Computed values

hexagonal IrZn (No. 187) / r²SCAN / density ρ 15.46 g/cc / energy relative to competing phases 20 meV atom⁻¹ / cohesive energy (E$_{coh}$) 4.52 eV per atom / N(E$_F$) 0.37 per eV per atom
GdSbTe3 (R3m) / r²SCAN+rVV10 / atomic volume 33.7 A^3/atom
orthorhombic ZrMoMn (No. 63) / time-dependent r²SCAN / position of the main maximum of −Im(1/ε) in TD-DFT 20.2 eV
Heusler Au$_2$ZrIn (No. 225) / r²SCAN / ΔE$_f$ -0.52 eV per atom